Computed values

r2SCAN+rVV10 run on LiBeBi [P6₃mc] finished: calculated band gap = 0.91 eV
DFT (r2SCAN) run on Ba₂LaTaO₆ [Fm3̄m] finished: ρ_calc = 6.97 g/cm^3, E_hull (compound itself excluded from the hull) = 24 meV atom⁻¹, cohesive energy (E_coh) = 6.65 eV/atom
spin-polarised G₀W₀@HSE06 run on Mg₅VO₆ [C2/m], start: HSE06 finished: energy of the lowest unoccupied d state relative to the CBM (G0W0 on HSE06) = 1.82 eV
DFT (r2SCAN) run on CaRu₂O₅ [Pnma] finished: ρ_calc = 5.96 g/cm^3, E_hull (compound itself excluded from the hull) = 12 meV atom⁻¹, cohesive energy (E_coh) = 5.34 eV/atom
hybrid DFT (HSE06) run on Al₂Mo₄O₉ [P3̄c1] finished: calculated smallest direct gap = 1.81 eV, ρ_calc = 6.36 g/cm^3
DFT (r2SCAN) run on FeCo₄Pt [P6̄] finished: maximum atomic magnetic moment μ_max = 2.99 Bohr magnetons, μ_0M_s = 1.72 T, absolute spin polarisation at the Fermi level = 66 %, energy advantage of parallel spin alignment over the best alternative arrangement = 138 meV per magnetic atom
DFT (r2SCAN) run on Ba3Ru2P4 [C2/c] finished: calculated band gap = 0.00 eV
r2SCAN+DMFT at 600 K with J = 0.7 eV and a fixed double counting run on ScHf₂TiFe₄Sn₄ [Pm], j: 0.7, double counting: fixed, bands: r2scan, kelvin: 600 finished: DMFT magnetic-ion character of the band-edge states (lesser of the two edge values, 0 if there is no gap or a broad band defines it) = 0.00 %